Q: What does r2SCAN+rVV10 give for Cs3TaS4 (Pnma)?
A: The net magnetization is 0.00 μB per atom.

Task: estimate the r2SCAN+rVV10 result for Co3FeNb2O9 (P-3).
Answer: net magnetization 0.07 μB per atom

Q: What does r2SCAN+rVV10 give for CsNaTa26Bi4 (P4mm)?
A: The net magnetization is 0.00 μB per atom.

Q: What does r2SCAN+U give for Mg8TiMo15O32 (C2/m)?
A: The net magnetization is 0.04 μB per atom.

Q: What does r²SCAN give for α-B?
A: The net magnetization is 0.00 μB per atom.

Task: estimate the r²SCAN result for Ti3Ge (Cmcm).
Answer: net magnetization 0.00 μB per atom

Task: estimate the r2SCAN+U result for Mo7Si15BPO48 (P1) (remark: the magnetic order is undecided).
Answer: net magnetization 0.00 μB per atom

Task: estimate the r²SCAN result for Zr3C2Sb2 (R-3m).
Answer: net magnetization 0.00 μB per atom

Task: estimate the HSE06 result for Ba4SnTe5 (I4).
Answer: net magnetization 0.00 μB per atom

Task: estimate the r2SCAN+rVV10 result for ordered Ba0.5Ca0.5Te (P-3m1).
Answer: net magnetization 0.00 μB per atom

Q: What does r²SCAN give for Sr7Nb2O12 (R32)?
A: The net magnetization is 0.00 μB per atom.

Q: What does r2SCAN+rVV10 give for AcO (R3m) (remark: the magnetic order is undecided)?
A: The net magnetization is 0.04 μB per atom.

Q: What does r²SCAN give for SiPCl (P6_3)?
A: The net magnetization is 0.00 μB per atom.

Q: What does r2SCAN+rVV10 give for LaC4 (C2/m)?
A: The net magnetization is 0.00 μB per atom.

Q: What does HSE06 give for Zn8In7AlS16Cl8 (P2)?
A: The net magnetization is 0.00 μB per atom.

Q: What does r2SCAN+rVV10 give for ZrMoN (P4/nmm)?
A: The net magnetization is 0.00 μB per atom.

Task: estimate the r2SCANh result for BiTe2O5I (Amm2).
Answer: net magnetization 0.00 μB per atom

Task: estimate the r²SCAN result for Pr12Ni5Tl (Immm) (remark: 4f moments left out).
Answer: net magnetization 0.00 μB per atom

Q: What does r²SCAN give for Ca5Pt3 (I4/mcm)?
A: The net magnetization is 0.00 μB per atom.

Q: What does r2SCAN+rVV10 give for Ba3Pd2Te (Cmmm)?
A: The net magnetization is 0.00 μB per atom.

Task: estimate the r²SCAN result for IrSnGe (C2/m).
Answer: net magnetization 0.00 μB per atom

Q: What does HSEsol give for In32Sn7TeS32 (R3)?
A: The net magnetization is 0.00 μB per atom.

Q: What does r²SCAN give for RbBa4Nb13O22 (I4mm)?
A: The net magnetization is 0.00 μB per atom.

Task: estimate the HSE06 result for Cs2Pb2O3 (I4_1/a).
Answer: net magnetization 0.00 μB per atom